Calculated properties

- LuMoO4Br (P-1): r2SCAN meta-GGA C44 17.7 GPa, C55 28.3 GPa, C66 20.5 GPa, C14 2.0 GPa, C15 5.1 GPa, C16 3.3 GPa
- Zr-Ti-Al compound Zr3Ti2Al4 (C2/m, No. 12): r2SCAN meta-GGA C44 66.4 GPa, C55 75.8 GPa, C66 96.0 GPa, C15 -7.6 GPa, C25 -2.5 GPa, C35 -16.6 GPa
- CaB2S4 (P21/c): r2SCAN meta-GGA C11 99.4 GPa, C12 30.3 GPa, C13 31.0 GPa, C22 101 GPa, C23 24.4 GPa, C33 102 GPa
- Cs4Ga2Se5 (cesium gallium selenide) (P-1, No. 2): r²SCAN+rVV10 C45 0.9 GPa, C46 -4.1 GPa, C56 -0.1 GPa
- HgWO4 (C2/c): r2SCAN meta-GGA C11 262 GPa, C12 89.6 GPa, C13 76.4 GPa, C22 86.2 GPa, C23 33.4 GPa, C33 126 GPa
- Co3(PO4)2·H2O (P21/c, No. 14): r²SCAN+U C46 1.8 GPa
- TaMoC (tantalum molybdenum carbide) (C2/m, No. 12): r2SCAN meta-GGA C44 135 GPa, C55 135 GPa, C66 178 GPa, C15 27.2 GPa, C25 3.3 GPa, C35 -22.3 GPa
- PdGeTe3 (C2/m): r²SCAN+rVV10 C11 32.4 GPa, C12 12.5 GPa, C13 13.1 GPa, C22 102 GPa, C23 18.6 GPa, C33 28.4 GPa
- Ca-Pt-Zn compound Ca2PtZn5 (Cmcm, No. 63): r2SCAN meta-GGA C44 7.8 GPa, C55 32.1 GPa, C66 22.3 GPa
- Sr2PdZrO6 (strontium palladium zirconium oxide) (P21/c, No. 14): r2SCAN meta-GGA C11 273 GPa, C12 138 GPa, C13 111 GPa, C22 274 GPa, C23 83.9 GPa, C33 315 GPa
- Pd-Ag-Au compound Pd4AgAu5 (P4/mmm, No. 123): r2SCAN meta-GGA C11 156 GPa, C12 157 GPa, C13 150 GPa, C33 161 GPa, C44 83.3 GPa, C66 92.8 GPa
- La3ZnAl3Ge2 (lanthanum zinc aluminum germanide) (P-62m, No. 189): r2SCAN meta-GGA C11 82.5 GPa, C12 66.1 GPa, C13 53.6 GPa, C33 130 GPa, C44 65.7 GPa
- Sr3Ga3Si2 (strontium gallium silicide) (Cmcm, No. 63): r2SCAN meta-GGA C44 34.5 GPa, C55 46.7 GPa, C66 33.9 GPa
- Co2BiBP2O10 (P21/m, No. 11): r²SCAN+U C44 61.4 GPa, C55 60.7 GPa, C66 58.7 GPa, C15 -17.0 GPa, C25 20.6 GPa, C35 12.1 GPa
- Fe2Tm2Si2C (C2/m, No. 12): r2SCAN meta-GGA C46 -1.1 GPa
- C14H11NO2 (P-1): r²SCAN+rVV10 C44 13.9 GPa, C55 12.2 GPa, C66 10.0 GPa, C14 -1.7 GPa, C15 7.1 GPa, C16 -2.6 GPa